Computed values

According to r²SCAN+rVV10, the reaction Zr-O + H2S → Zr-SH + H-O of one molecule with one Zr-O bond in non-crystalline ZrO2 (for one 1.96 Å bond taken because it yields a low product, with the molecule placed alongside but not yet reacted, the attacked Zr being bonded to 6 O and the leaving O to 2 Zr at an angle of 146° to that bond) (remark: a learned potential made the glass; other bonds change too) has an attacked-Zr Bader charge of 2.62 e, a Bader charge on the leaving O atom of -1.31 e, a Bader charge on the S atom of the molecule of 0.01 e and a Bader charge of the transferred hydrogen of -0.01 e.